Calculated properties

MnB2GeO6 (R-3), spins ferromagnetic by r²SCAN+rVV10 → cell volume per atom 9.1 A^3/atom
Co4Ge (C2/c, No. 15) by PBEsol → computed band-gap energy 0.00 eV
ZrW2MoSi4 (C2/m) by PBEsol → formation energy from the elements -0.10 eV/atom
Rb3IrH6 (Fm-3m, No. 225), at 3 GPa by HSE06 → computed minimum direct band gap 4.824 eV, median optical transition energy 9.202 eV
Y2Pt4In3 (P-3m1, No. 164) by AM05 → density of states N(E) averaged over approximately E_F ± 0.2 eV 0.474 states/eV per atom
Rb2SrCaAsP (Pm), -1.5% uniaxial strain along [100] by TM → electron band mass 0.25 m₀
Cd2PbO4 (Pbam, No. 55) by HSE06 → computed band-gap energy 1.13 eV [measured: Cd2PbO4 (amorphous): optical gap 1.8 eV]
La4PtSeS2 (Imma, No. 74), Imma order with 62% unlike pairs by PET-MAD-S 1.6 (machine-learned potential) → polycrystalline transverse sound velocity 2.290 km s⁻¹, Debye temperature derived from elastic moduli 253.8 K
CaLaGdCu6 (P-6m2, No. 187) by PBEsol → density of states N(E) averaged over approximately E_F ± 0.4 eV 0.725 states/eV per atom, spin polarisation in the vicinity of the Fermi level -15.39 %, largest single-site spin moment (m_max) 7.046 μ_B
C10H8ClN3 (P-1) by LDA → reciprocal of the direction-averaged inverse hole effective mass 3.397 m₀
Hg4SnS5 (R-3m, No. 166) by r2SCAN → cell volume per atom 21.7 A^3/atom
ScAgSn2Se4 (P1, No. 1) by PET-OMat-S (machine-learned potential) → bulk modulus B_0 47 GPa